Calculated properties

Formula, Case, Functional, Remark, Result
adsorbed CH₃O on Ru(0001) (cyclopentadienyl precoverage 1.9 nm⁻²), 1.59 nm² surface supercell, rev-vdW-DF2, this method missed its lab check on clean surfaces, "formation energy relative to CH₄(g), H₂O(g) and H₂(g) 0.47 eV"
CH₃CH₂C/Ir(100), -, RPBE//rev-vdW-DF2, the same calculation in rev-vdW-DF2 missed its lab check, formation energy ΔEf with respect to gaseous CH₄ and H₂ 2.14 eV
interstitial H near the interface of SiO₂ on the polar faces of 4H-SiC, "2.4 Å into the 4H-SiC from interface 2, the C face, (000-1), of 4H-SiC against SiO2, bonded to 1 C + 1 Si at charge +1, bonded to 1 C at charge -1, Fermi level at the VBM of 4H-SiC, against H2 molecules", HSE06 hybrid DFT, one site in one model; involves a charge that breaks a bond of the interface's own; not checked against measurements, formation energy (q = 0) 0.52 eV; formation energy (q = -1) 2.60 eV
CH₃CH₂O on (111)-oriented rhodium with a preadsorbed MeCp density of 1.9 × 10¹⁴ cm⁻², 1.57 nm² surface supercell, RPBE//rev-vdW-DF2, the same calculation in rev-vdW-DF2 missed its lab check on clean surfaces, "formation energy relative to CH₄(g), H₂O(g) and H₂(g) 2.71 eV"
a Si vacancy near the interface of SiO2 on Si(111), "8.0 Å into the Si from interface 1, at a site bonded to 4 Si, Fermi level at the VBM of Si, against Si", HISS, one site in one model; not checked against measurements, formation energy (q = +2) 4.31 eV; formation energy (q = +1) 4.29 eV; formation energy (q = 0) 4.61 eV; formation energy (q = -2) 6.84 eV